{"compound": "La2RuSi", "space_group": "R3m", "system": "B_i^{0} center, 28-atom cell", "method": "hybrid DFT (HSE06)", "remark": "doubtful: the average over energy may be far from the value at the Fermi level itself, and can even change the other way", "density of states within about 0.4 eV of the Fermi level [states/eV per atom]": 0.724}
{"compound": "Y4Ag2ZnAl", "space_group": "R-3m", "system": "(10-10) slab, 4.4 Å film", "method": "DFT-PBEsol", "surface energy [J/m2]": 1.25}
{"compound": "CoVO4", "space_group": "Cmcm", "method": "hybrid DFT (HSE06)", "calculated smallest direct gap [eV]": 3.279}
{"compound": "CaOCl", "system": "nanosheet", "method": "MS0", "ionization energy [eV]": 7.59}
{"compound": "YCuS2", "space_group": "Pnma", "system": "(100) slab, 13.3 Å film", "method": "hybrid DFT (HSE06)", "ionization energy [eV]": 6.24}
{"compound": "In3AlAs2Sb2", "space_group": "Fmm2", "system": "As_Al^{0} center, 32-atom cell, from the pure elements", "method": "DFT (LDA)", "remark": "doubtful: it includes the strain energy of another functional's geometry", "defect formation energy [eV]": 1.67}
{"compound": "ZrAu2", "system": "(110) thin film, about 10 Å thick", "method": "DFT (r2SCAN)", "work function [eV]": 4.37}
{"compound": "Cd2Zn3S2Se3", "space_group": "Cm", "system": "neutral Zn vacancy (next to 3 S and 1 Se), 30-atom cell, from the pure elements", "method": "DFT (r2SCAN)", "defect formation energy [eV]": 4.06}